Calculated properties

Compound	Symmetry	Method	ΔHf [eV per atom]
CsSrGaSe3	Cmcm	r2SCAN+rVV10	-1.51